DFT results

OI-TiO2 (Pbca) was studied in r²SCAN, where its K_0 equals 247 GPa. As measured, TiO2 (rutile, P42/mnm) has a bulk modulus of 210 GPa.
Within r²SCAN+U+rVV10, CrMoF7 (P21/c) is found to have a crystal density of 4.20 g/cc and a decomposition energy ΔE_d (compound minus competing phases) of 15 meV/atom.
perovskite VNaF3 was studied in r²SCAN+U, where its modulus of elasticity in shear equals 31 GPa and its Young's modulus equals 82 GPa.
MoPNSe3 (Amm2) was studied in r²SCAN+rVV10, where its crystal density equals 4.84 g/cc, its decomposition energy ΔE_d (compound minus competing phases) equals 109 meV/atom and its cohesive energy per atom equals 4.14 eV/atom.
Within r²SCAN+rVV10, a (01-11) slab of HgTe (P-3m1) (remark: perhaps lowered by a distortion) is found to have an E_surf of 0.17 J m⁻².
AuCd2TlS4 (I4/m) was studied in AFQMC on cohesion (with the RPA's size correction), where its E_coh (AFQMC) equals 2.92 eV/atom and its correlation fraction of the cohesive energy (E_coh^corr/E_coh) equals 55 %.
rocksalt MgSe (Fm-3m) was studied in r²SCAN, where its crystal density equals 4.18 g/cc, its decomposition energy ΔE_d (compound minus competing phases) equals 11 meV/atom and its cohesive energy per atom equals 3.58 eV/atom. Measurements on it find a density of 4.2 g/cm³ (rock salt). Measurements on MgSe (phase not stated) find a cohesive energy of 662 kJ/mol (heats of formation).
Within r²SCAN+rVV10, ScFeSe3 (Cmc21) is found to have a formation enthalpy of -1.11 eV/atom.
Within r²SCAN+U, LiNbO3-type NiPbO3 is found to have a largest local moment of 1.67 μ_B, a saturation magnetization of 0.00 T and a ferromagnetic stabilization energy relative to the lowest competing magnetic order of -45 meV per magnetic atom.
Within HSE06, on the structure from r²SCAN, V3Mg2S5 (C2/m) is found to have an ε_∞ of 6.36.
CuO (P4/mbm) was studied in r²SCAN, where its crystal density equals 6.51 g/cc and its density of states at the Fermi energy equals 0.054 per eV per atom. Experimentally, CuO (tenorite, C2/c) has a density of 6.5 g/cm³.
Within r²SCAN, Mo3YN6 (P63/mcm) is found to have a net spin moment of 0.00 μ_B/atom.